Simulation summary

compound	space group	system	theory	theoretical band gap Eg [eV]
InGaAlP3	P3m1	P3m1 order with 33% unlike pairs	PBE0@PBE	2.46
ordered Mg0.5Cd0.5WO4	P2, #3	fixed MgZnW2O8 cell	TPSS	3.09
CaSc2ZrO6	P21/c, #14	-	DFT-PBE	3.28
ScTaO4	P-4m2, #115	under 3 GPa pressure	HSEsol	4.00
BaPbSn2O6	P4/mmm	+0.8% uniaxial strain along [110]	HSE06@PBE	2.80
GeSSe	P-3m1	-	r2SCAN+rVV10	0.00
ordered LiAgSnSb1.5As0.5	Fmm2, #42	biaxially strained by -2.4% in the (100) plane, cell otherwise fixed	DFT-PBE	0.00
Ge3N4	I-43d, #220	-	HSE06@PBE	3.32